Simulation summary

Formula  Symmetry  Case  Method  Remark  Isotropic hyperfine coupling to arsenic-75 [MHz]  ⁷⁵As anisotropic hyperfine constant b (A∥ = a + 2b) [MHz]
zinc-blende GaAs  F-43m  As_Ga–v_Ga pair, charge 0, spin 1/2, about C1 symmetry, nucleus: As with 3 Ga at 2.41 to 2.45 Å, 3.67 Å from the atom with the most spin  PBEsol on HSE06 geometries  probably depends on the cell's size; the isotropic part lacks core polarization; in a test radical the isotropic part was over 25% off the all-electron value  98.3  18.5
hexagonal GaN  -  As_N–P_N pair, charge +1, spin 1/2, about C1 symmetry, nucleus: As with 4 Ga at 2.29 to 2.35 Å, part of the defect and with the most spin  DD-PBE0 on HSE06 geometries  the isotropic part lacks core polarization  100  126